Simulation summary

Crystal & Space group & Method & Result \\
\hline
Ca$_2$ZnO$_2$Cl$_2$ & I4/mmm & DFT (r2SCAN) & atomic volume 16.4 A^3/atom \\
AlGe$_2$TaO$_6$ & P4/mmm & DFT-PBEsol & m$_e$* 0.24 m_0 \\